At the r²SCAN+SOC level, Tl2GeSe3 (space group P-1, triclinic) shows an Eg (r2SCAN+SOC) of 1.22 eV. Measurements on Tl2GeSe3 (P-1) find a band gap of 1.7 eV (triclinic).